At the DFT (PBEsol) level, the band of the bend of SiH bonded to three Si (2 modes per cell) at the reacting site before the step N-H* + Hf(NEtMe)4 → N-Hf(NEtMe)3* + HNEtMe on NH₂/H-terminated Si(100)-(2×1) (one of each per dimer, all NH₂ on the same side of the dimer row) (computational cell 1.2 nm² in area) (remark: not checked against measurements; rough, from few k-points) shows an IR band intensity per simulation cell (sum over both field directions parallel to the surface) of 590 km/mol.
According to DFT (PBEsol), the band of the O-H stretch of hydrogen-bonded OH bonded to Hf and Si (one mode per cell) at the reacting site before the step O-H* + O-HfI3* → (O)2HfI2* + HI (earlier: HfI4 binds at O-H and loses I as HI) on amorphous SiO2 with 4.1 OH per nm² (1.5 nm² cell) (remark: not checked against measurements; one small patch, and a learned potential made the glass) has an integrated IR absorption intensity per cell, polarised along the surface normal of 110 km/mol.
According to HSE06-D3(BJ), the band of the Si-O stretch of OH bonded to Si (mixed with the antisymmetric Si-N stretch of NH bonded to two Si; one mode per cell) at the reacting site after the step O-H* + HfCl4 → O-HfCl3* + HCl on β-Si3N4(0001) with 6.0 OH and 6.0 NH per nm² (1.5 nm² cell) (remark: not checked against measurements; the product may have lower forms) has an integrated IR absorption intensity per cell, polarised along the surface normal of 25 km/mol.